Simulation summary

crystal	symmetry	functional	remark	result	experimental value
ThGe	Cmcm	DFT-r2SCAN	-	total magnetic moment per atom 0.00 μB per atom	-
Ba$_7$CuNb$_{16}$O$_{48}$	Pm	r²SCANh	-	theoretical energy band gap 2.61 eV	-
CdCl$_2$ (110) surface	P4$_2$/mnm	r²SCAN+rVV10	-	ionisation potential from a semi-local functional 8.32 eV; χ (semilocal DFT) 5.13 eV	-
Cu$_4$Te (0001) surface	P$\bar{3}$	DFT-r2SCAN	-	work function φ 4.69 eV	-
Mo$_{23}$Rh$_4$Al$_3$	P4/nmm	DFT-r2SCAN	-	compression modulus 255 GPa	-
La$_2$O$_3$	P6$_3$mc	DFT-r2SCAN	-	formation energy from the elements -3.61 eV per atom	La2O3 (hexagonal, P-3m1): formation enthalpy = -428.7 kcal/mol (298.15 K)
CdZnBe2Te4	Pc	r²SCAN+rVV10	-	theoretical density 5.53 g cm⁻³; decomposition energy (negative if stable) 18 meV per atom; E$_{coh}$ per atom 3.06 eV per atom	-
Ti$_7$N$_9$	C2/m	DFT-r2SCAN	-	total magnetic moment per atom 0.00 μB per atom	-
VS$_2$	P31m	r²SCAN+rVV10	the magnetic order is undecided	total magnetic moment per atom 0.33 μB per atom	-
Zn$_3$(BO$_3$)$_2$	R$\bar{3}$c	DFT-HSE06	-	theoretical energy band gap 3.90 eV	-
ThP$_2$O$_7$	P1	DFT-r2SCAN	-	formation energy from the elements -2.97 eV per atom	-
Hf$_3$C$_2$Sb$_2$	R$\bar{3}$m	DFT-r2SCAN	-	shear modulus of elasticity 28 GPa; Young's modulus 73 GPa	-